DFT results

compound & space group & theory & remark & result \\
\hline
F2 H1 Li1 & R$\bar{3}$m, No. 166 & r²SCAN+rVV10 & - & calculated minimum direct band gap 9.33 eV \\
Ge3 Mg1 Te4 & R3m, No. 160 & HSE & - & calculated band gap 0.7 eV \\
Au2 Mg1 Zr1 & Fm$\bar{3}$m, No. 225 & GGA-PBEsol & - & calculated band gap 0.0 eV \\
NaLaIrH6 & F-43m & r²SCAN & - & V/N 11 Å3/atom \\
BaCaBi & I4/mmm & r²SCAN+rVV10 & - & density ρ 5.50 g cm⁻³; energy relative to the most stable decomposition products -56 meV/atom; cohesive energy 3.38 eV atom⁻¹; N(E$_F$) 0.13 per eV per atom \\
elpasolite Cs$_2$NaYBr$_6$ & Fm$\bar{3}$m, No. 225 & HSE & - & calculated band gap 5.5 eV \\
Hf2 I4 N2 Pt1 & C2/m, No. 12 & r²SCAN+D4 & without LO-TO splitting & maximum zone-center phonon frequency (no LO-TO splitting) 658 cm^-1 \\
Li3 P1 S4 & I$\bar{4}$2m, No. 121 & r²SCAN & - & enthalpy of formation -1.1 eV atom⁻¹ \\
K2 O7 Si2 Sn2 & P$\bar{3}$m1, No. 164 & the Bethe-Salpeter equation (on r²SCAN's bands) & - & BSE binding energy of the lowest singlet exciton 0.869 eV; energy of the first bright exciton relative to the lowest singlet exciton 0.000 meV; energy spacing from the lowest singlet exciton (S$_1$) to the first nondark one 0.000 meV; total oscillator strength of the lowest bright exciton 8.32 per nm³; oscillator strength of the first bright exciton along its strongest polarization direction 12.5 per nm³; energy of the lowest singlet exciton relative to the lowest triplet 602.0 meV \\
F5 O1 Tc1 & Pna2$_1$, No. 33 & HSE & - & calculated band gap 3.7 eV \\
Li8 O6 Sn1 & R$\bar{3}$, No. 148 & r²SCAN, of the electrons alone, at long wavelengths & - & linear birefringence 0.020; index of refraction 1.749 \\
CaPd3P & Aea2 & PBEsol, Reuss's bound at 300 K & - & bulk modulus in the Reuss approximation at 300 K calculated with the PBEsol functional 108.6 GPa \\
As1 Ge1 I1 Te2 & P3m1, No. 156 & r²SCAN+rVV10 & - & enthalpy of formation -0.1 eV atom⁻¹ \\
RbICl & I4/mmm & r²SCAN with spin-orbit coupling & - & r2SCAN+SOC band gap 1.95 eV \\
Au1 Cl3 K1 & C2/m, No. 12 & HSE & - & calculated band gap 1.4 eV \\
In1 Sc1 & P4/mmm, No. 123 & DFT-LDA & - & magnetic moment 0.0 μB/atom \\